Simulation summary

Compound  Symmetry  Method  Result
C₁₄H₂₈N₂O₄  #2  r2SCAN+rVV10 shifted to the HSE06 gap  static index of refraction (electronic only) 1.67; high-frequency dielectric constant ε∞ 2.78; refractive index n (λ = 589 nm) 1.71; double refraction at long wavelengths 0.329; birefringence Δn at 589 nm 0.416; Abbe number (νd) 17
Cs₃BiSe₃  #198  r2SCAN+rVV10 shifted to the HSE06 gap  static index of refraction (electronic only) 2.13; high-frequency dielectric constant ε∞ 4.56; refractive index n (λ = 589 nm) 2.30; Abbe number (νd) 6.7; direct-transition absorption onset at α = 1 × 10⁴ cm⁻¹ 2.84 eV; calculated energy difference ΔE (absorption onset minus band gap) 0.00 eV
C₄H₁₇N₈O₄PS₂  #2  r2SCAN+rVV10 shifted to the HSE06 gap  static index of refraction (electronic only) 1.75; high-frequency dielectric constant ε∞ 3.05; refractive index n (λ = 589 nm) 1.78; double refraction at long wavelengths 0.189; birefringence Δn at 589 nm 0.210; Abbe number (νd) 28
C14H20O2  P-1  r2SCAN+rVV10 shifted to the HSE06 gap  static index of refraction (electronic only) 1.69; high-frequency dielectric constant ε∞ 2.85; refractive index n (λ = 589 nm) 1.72; double refraction at long wavelengths 0.262; birefringence Δn at 589 nm 0.304; Abbe number (νd) 26